Calculated properties

| Crystal | Case | Functional | Remark | Binding energy (positive if bound) relative to interstitial F 1.8 Å into the amorphous HfO2 (Fermi level at the VBM of monolayer WSe2) [eV] |
|---|---|---|---|---|
| Se vacancy with added F near the interface of amorphous HfO2 on monolayer WSe2 | 1.6 Å from interface 1 in monolayer WSe₂ | r2SCAN+rVV10 | one site in one model; not checked against measurements | 0.94 |